{"compound": "S adatom on Nb(110)", "system": "1.6 S atoms per nm², energetically preferred site", "method": "RPBE on rescaled rev-vdW-DF2 geometries", "remark": "the same calculation in rev-vdW-DF2 missed its lab check on pure metals", "adsorption energy of S relative to H₂S(g) − H₂(g) (negative = exothermic) [eV]": -2.90}
{"compound": "clean InAs(110) surface", "system": "reaction As2(g) → As2* (adsorption of a growth species), lateral cell area of 1.57 nm²", "method": "ωB97M-V//r2SCAN+rVV10", "remark": "not checked against measurements; includes a rearrangement of the surface", "Ead (< 0 for a bound adsorbate) [eV]": -0.92}
{"compound": "atomic F on the Si-terminated C49-TiSi2(021) surface", "system": "axes a < c < b, 1.2 F atoms/nm², most stable site", "method": "rev-vdW-DF2", "remark": "this method missed its lab check on pure metals; the real surface would probably be partly covered by its own adatoms", "adsorption energy of F from gaseous HF with release of ½ H₂(g), negative for exothermic adsorption [eV]": -1.29}
{"compound": "B adsorbed on Si-terminated NbSi₂(101̄2)", "system": "1.0 B atoms per nm², energetically preferred site", "method": "r2SCAN+rVV10 on rescaled rev-vdW-DF2 geometries", "remark": "the same calculation in rev-vdW-DF2 missed its lab check on pure metals", "adsorption energy for BH₃(g) + * → B* + 3/2 H₂(g) (negative if exothermic) [eV]": -1.16}
{"compound": "atomic H on the TiN(100) surface", "system": "1.4 H atoms/nm², most stable site", "method": "rev-vdW-DF2", "remark": "this method missed its lab check on pure metals; run without spin, though it may be magnetic", "dissociative adsorption energy of gaseous H₂ per H atom (negative for exothermic adsorption) [eV]": 0.32}
{"compound": "F adatom on Ru(101̄0)", "system": "1.4 F atoms per nm², energetically preferred site", "method": "r2SCAN+rVV10 on rescaled rev-vdW-DF2 geometries", "remark": "the same calculation in rev-vdW-DF2 missed its lab check on pure metals", "adsorption energy of F from gaseous HF with release of ½ H₂(g), negative for exothermic adsorption [eV]": -0.81}